formula, space group, method, result
BaCuNpSe3, #11, r2SCAN+rVV10, VBM-referenced center of mass of the occupied Np 5f partial DOS -0.68 eV; 4p-projected electron count per Se site in the occupied bands 4.9; VBM-referenced center of mass of the occupied Se 4p partial DOS -3.44 eV
Sr3Ga2As4, C2/c, r2SCAN+rVV10, VBM-referenced center of mass of the occupied As 4p partial DOS -2.16 eV
TlPt2Se3, P-3m1, r2SCAN, VBM-referenced center of mass of the occupied Se 4p partial DOS -3.48 eV
Al2BrClSe2, #8, r2SCAN+rVV10, VBM-referenced center of mass of the occupied Cl 3p partial DOS -2.17 eV
K3NaU3S8, R-3m, r2SCAN+rVV10, VBM-referenced center of mass of the occupied S 3p partial DOS -2.83 eV
BaCa2I8Sn, #10, r2SCAN+rVV10, VBM-referenced center of mass of the occupied I 5p partial DOS -1.72 eV
Cl8CuMn2Tl, #147, r2SCAN+U+rVV10, VBM-referenced center of mass of the occupied Mn 3d partial DOS -2.87 eV; 3p-projected electron count per Cl site in the occupied bands 5.5; VBM-referenced center of mass of the occupied Cl 3p partial DOS -2.26 eV
CeCl5H, #15, r2SCAN+rVV10, VBM-referenced center of mass of the occupied Cl 3p partial DOS -1.19 eV
ZnInGaTe2S2, P1, r2SCAN+rVV10, VBM-referenced center of mass of the occupied Ga 4s partial DOS -7.30 eV; 4p-projected electron count per Ga site in the occupied bands 1.8; 5s-projected electron count per Te site in the occupied bands 1.7; VBM-referenced center of mass of the occupied Te 5s partial DOS -10.59 eV; 5p-projected electron count per Te site in the occupied bands 4.4; VBM-referenced center of mass of the occupied Te 5p partial DOS -2.03 eV
AuCl6CuTl2, #139, r2SCAN+rVV10, VBM-referenced center of mass of the occupied Au 5d partial DOS -4.28 eV; 3p-projected electron count per Cl site in the occupied bands 5.4; VBM-referenced center of mass of the occupied Cl 3p partial DOS -3.24 eV
Pb2STe, #166, r2SCAN+rVV10, VBM-referenced center of mass of the occupied Te 5p partial DOS -2.07 eV; 3p-projected electron count per S site in the occupied bands 4.7; VBM-referenced center of mass of the occupied S 3p partial DOS -2.61 eV
BaGeSe3, P21/c, r2SCAN+rVV10, VBM-referenced center of mass of the occupied Se 4p partial DOS -1.81 eV